First-principles data

amorphous InGaZnO4 (cooled at 3 K/ps), Zn atom (with a share of the trapped electrons; neighbours O at 2.07, 2.12 and 2.16 Å; nearest metal Ga at 2.61 Å; 1.68 Å from the defect) at an O vacancy holding one H (charge -1; as H on metal; the missing O was bonded to 2 Ga and 1 Zn; nearest metals Ga at 1.6 Å, Zn at 1.7 Å, Ga at 2.1 Å, Ga at 3.1 Å and Zn at 3.5 Å) by r2SCAN ΔSCF (remark: not checked against measurements; a learned potential made the glass; it may ionize in a larger cell; metals trap two of the electrons, and in HSE06 such forms are almost never as stable as charge +1; without the cell's charged background, about 0.2 eV higher per unit of positive charge) → core-level Zn 2p binding-energy shift (relative to its element's mean in the defect-free film) 0.09 eV